{"formula": "CeNi₃", "sg": "R-3m", "xc": "r2SCAN+rVV10", "formation enthalpy [eV atom⁻¹]": -0.3}
{"formula": "Mg₆ZnAlSbTe₇", "sg": "Pma2", "xc": "r2SCAN+rVV10", "formation enthalpy [eV atom⁻¹]": -0.8}
{"formula": "Fe₇Pd₃", "sg": "C2/m", "xc": "DFT (r2SCAN)", "formation enthalpy [eV atom⁻¹]": 0.0}
{"formula": "TaRe₂C", "sg": "I4/mmm", "xc": "DFT (r2SCAN)", "formation enthalpy [eV atom⁻¹]": -0.2}
{"formula": "TaMo2Te5I", "sg": "Pmmn", "xc": "r2SCAN+rVV10", "formation enthalpy [eV atom⁻¹]": -0.3}
{"formula": "Ti₃Ni₂₀B₆C", "sg": "Imm2", "case": "non-spin-polarized", "xc": "DFT (r2SCAN)", "formation enthalpy [eV atom⁻¹]": -0.3}
{"formula": "Zr₃Ni", "sg": "Cmcm", "xc": "revTPSS", "formation enthalpy [eV atom⁻¹]": -0.2}
{"formula": "Pd₂Pt₄Te₁₁", "sg": "P-3m1", "xc": "r2SCAN+rVV10", "formation enthalpy [eV atom⁻¹]": -0.3}
{"formula": "rock salt AmN", "xc": "DFT (r2SCAN)", "formation enthalpy [eV atom⁻¹]": -1.3}
{"formula": "Sc₇ZrAs₈", "sg": "Fm-3m", "xc": "DFT (r2SCAN)", "formation enthalpy [eV atom⁻¹]": -1.6}
{"formula": "In₃O₄", "sg": "Fd-3m", "xc": "DFT (r2SCAN)", "formation enthalpy [eV atom⁻¹]": -1.6}
{"formula": "CaCuGa", "sg": "Pnma", "xc": "DFT (r2SCAN)", "formation enthalpy [eV atom⁻¹]": -0.4}
{"formula": "Y₂SbO₂", "sg": "I4/mmm", "xc": "DFT (r2SCAN)", "formation enthalpy [eV atom⁻¹]": -3.0}
{"formula": "CaY4AgAlBi", "sg": "Fmmm", "xc": "DFT (PBEsol)", "formation enthalpy [eV atom⁻¹]": -0.5}
{"formula": "TlCa₅Ge₉O₂₄", "sg": "P1", "xc": "hybrid DFT (HSE06)", "formation enthalpy [eV atom⁻¹]": -2.1}
{"formula": "double perovskite Ba₂ScNbO₆", "xc": "hybrid DFT (HSE06)", "formation enthalpy [eV atom⁻¹]": -3.2}
{"formula": "CsGaBr₃", "sg": "Fm-3m", "xc": "HSE06+D3", "formation enthalpy [eV atom⁻¹]": -1.3}
{"formula": "AgInGeS4", "sg": "I-4", "xc": "DFT (r2SCAN)", "formation enthalpy [eV atom⁻¹]": -0.5}
{"formula": "Hf₂₆Nb₂Mo₄C₁₉N₁₃", "sg": "Pmmm", "xc": "DFT (r2SCAN)", "formation enthalpy [eV atom⁻¹]": -1.3}
{"formula": "TlScSiSeS3", "sg": "P21", "xc": "DFT (r2SCAN)", "formation enthalpy [eV atom⁻¹]": -1.2}
{"formula": "SmCo₂RuB₂", "sg": "Cmmm", "xc": "DFT (r2SCAN)", "formation enthalpy [eV atom⁻¹]": -0.4}
{"formula": "BaCaCoN2", "sg": "C2/m", "xc": "DFT (r2SCAN)", "formation enthalpy [eV atom⁻¹]": -0.7}
{"formula": "CdAl₃SiN₅", "sg": "P2₁", "xc": "hybrid DFT (HSE06)", "formation enthalpy [eV atom⁻¹]": -1.1}
{"formula": "Ca₄SiTe₂", "sg": "Cc", "xc": "DFT (r2SCAN)", "formation enthalpy [eV atom⁻¹]": -1.3}
{"formula": "AlPaO₄", "sg": "I4₁/amd", "xc": "DFT (r2SCAN)", "formation enthalpy [eV atom⁻¹]": -3.6}
{"formula": "Li₂ZnGeSe₂S₂", "sg": "Pmn2₁", "xc": "r2SCAN+rVV10", "formation enthalpy [eV atom⁻¹]": -1.0}
{"formula": "MnF₂", "sg": "Pbcn", "xc": "r2SCAN+U", "formation enthalpy [eV atom⁻¹]": -3.0, "experiment": "MnF2 (P42/mnm): formation enthalpy -190 kcal/mol, or -2.75 eV/atom (298 K)"}
{"formula": "Li₂Ca₂MgSn₂Te₆", "sg": "R-3m", "xc": "r2SCAN+rVV10", "formation enthalpy [eV atom⁻¹]": -1.1}
{"formula": "NbGe", "sg": "P2₁3", "xc": "DFT (r2SCAN)", "formation enthalpy [eV atom⁻¹]": -0.4}
{"formula": "ordered K₀.₅Li₀.₅Ni₃SbO₆", "sg": "C2/m", "xc": "r2SCAN+U", "formation enthalpy [eV atom⁻¹]": -1.5}
{"formula": "BeAl₂C₂", "sg": "P1", "xc": "DFT (PBEsol)", "formation enthalpy [eV atom⁻¹]": -0.1}
{"formula": "Tl₃CdICl₄", "sg": "C2/m", "xc": "r2SCAN+rVV10", "formation enthalpy [eV atom⁻¹]": -1.1}